Calculated properties

r2SCAN+rVV10 predicts that HgZn2Si8P2 (space group P-3m1) has a density of 3.75 g/cm³, an energy above competing phases of 58 meV/atom and a cohesive energy of 3.89 eV/atom.
r²SCAN gives Mg2Sn3O8 (space group R-3m) a calculated band gap of 2.8 eV.
r²SCAN gives an interstitial H atom (H_i) in MnP-type PtGe (remark: in a cell of 16 atoms) a binding energy of one added H atom of -1.17 eV and a volume that one added H atom takes up of 9.1 Å³.
Experiment gives TeO2 (Pbca) a formation enthalpy of -77.1 kcal/mol (tellurite). r²SCAN predicts that beta-TeO2 (space group Pbca, No. 61) has a formation energy of -1.1 eV per atom.
r²SCAN predicts that the (112) facet of As2 Ir1 Ni1 Tb1 (space group P4/nmm, No. 129) (without spin polarization) has a work function of 4.2 eV.
HSE06 gives Li2 O2 Sr1 (space group P-3m1, No. 164) a calculated band gap of 5.8 eV.
r²SCAN predicts that the (10-11) surface of YBe2 (space group P6/mmm) has a work function of 2.9 eV.
r²SCAN gives Sc3NiPd2 (space group P4/mmm) a density of 6.57 g/cm³, an energy above competing phases of 4 meV/atom, a cohesive energy of 4.91 eV/atom and a states at Fermi level of 0.59 per eV per atom.
r²SCAN predicts that Al2 Ga1 O10 Sc3 Zn1 (space group Cm, No. 8) has a formation energy of -3.2 eV per atom.
HSE06 predicts that Co3 F12 Pb2 V1 (space group R3, No. 146) has a density of 5.42 g/cm³ and an energy above competing phases of 74 meV/atom.
r²SCAN predicts that Ca3 Mg1 Te4 (space group Pm-3m, No. 221) has a bulk modulus of 42 GPa.
r2SCAN+rVV10 predicts that ordered BaGe0.5Si0.5 (space group Amm2, No. 38) has a magnetic moment of 0.0 μB per atom.
HSE06 predicts that Ag1 F8 In1 Zr1 (space group C2/c, No. 15) has a calculated least direct gap of 4.89 eV, a calculated band gap with spin-orbit coupling of 4.60 eV, a density of 4.92 g/cm³ and an energy above competing phases of 24 meV/atom.
r²SCAN predicts that F1 N1 Sr2 (space group R-3m, No. 166) has a bulk modulus of 61 GPa.
r²SCAN gives F4 Lu2 O1 (space group Pmc2_1, No. 26) a density of 8.51 g/cm³, an energy above competing phases of 17 meV/atom and a cohesive energy of 6.43 eV/atom.
r²SCAN predicts that Cu2 Hg1 S2 Si1 Te2 (space group C2, No. 5) has a density of 6.02 g/cm³, an energy above competing phases of 77 meV/atom and a cohesive energy of 3.20 eV/atom.
r²SCAN predicts that YZrRe2Os2 (space group Cmc21) (face: (1 1 0)) has a surface energy of the lowest termination of (110) of 1.96 J/m² and a work function of the lowest termination of (110) of 3.07 eV.
r2SCAN+U predicts that the (130) facet of Ge1 Mo1 O4 (space group Cmmm, No. 65) has a surface energy of 1.3 J/m².
r2SCAN+U, scaled to measurement predicts that Sr2ZnTaO5F (space group Pc) (ion: Mn2+) has an energy of Mn²⁺'s emission from r2SCAN+U of 1.61 eV.
r²SCAN gives Ag1 Ge2 Ti1 (space group P-1, No. 2) a density of 7.61 g/cm³, an energy above competing phases of 145 meV/atom, a cohesive energy of 4.01 eV/atom and a states at Fermi level of 0.45 per eV per atom.
a learned potential, on slabs that it relaxed and DFT didn't predicts that Ge1 Sc1 Te1 (space group P4/nmm, No. 129) has a mean surface energy of the equilibrium shape, from slabs that a learned potential relaxed and DFT didn't of 0.63 J/m², a share of the equilibrium shape on its main form of face, from slabs that a learned potential relaxed and DFT didn't of 51 %, a flatness of the equilibrium shape, from slabs that a learned potential relaxed and DFT didn't of 1.62, an elongation of the equilibrium shape, from slabs that a learned potential relaxed and DFT didn't of 1 and a sphericity of the equilibrium shape, from slabs that a learned potential relaxed and DFT didn't of 0.90.
the study of a defect (r2SCAN+rVV10, along one configuration coordinate) gives Te-site Sb (Sb_Te) in Be1 Mg1 Te2 (space group Pna2_1, No. 33) a room-temperature width of the acceptor's emission band of 0.29 eV and a defect's Huang-Rhys factor of 7.3.
r2SCAN+D4 gives O15 S2 Te3 (space group P2_1/m, No. 11) a density of 4.45 g/cm³.
r²SCAN gives Li4 N6 Si2 Sr3 (space group C2/m, No. 12) a shear modulus of 67 GPa and a Young's modulus of 164 GPa.